Simulation summary

| Crystal | Symmetry | Method | Theoretical bandgap [eV] |
|---|---|---|---|
| wolframite-type ScTaO4 | P2/c | r2SCAN+rVV10 | 4.69 |